First-principles data

crystal; theory; remark; thermochemical threshold energy at 0 K [eV]
gas-phase dissociative ionization e⁻ + ZnH(SiMe3) → ZnH⁺ + SiMe3 + 2 e⁻; ωB97M-V//ωB97X-D3(BJ); not checked against measurements; 10.75
gas-phase ion-pair formation e⁻ + AlCl2(NHtBu) → AlCl(NHtBu)⁺ (rearranged) + Cl⁻ + e⁻; PBE0-D3(BJ)//ωB97X-D3(BJ); not checked against measurements; 7.99